{"compound": "Ni2AgCu5", "space_group": "C2/m", "system": "-1% biaxial strain in the (010) plane", "method": "r²SCAN", "density of states within about 0.2 eV of the Fermi level [states/eV per atom]": 0.467, "spin polarisation near the Fermi level [%]": -25.50, "largest spin moment on one atom [μB]": 0.421, "mean in-plane stress, positive in tension [GPa]": -2.704}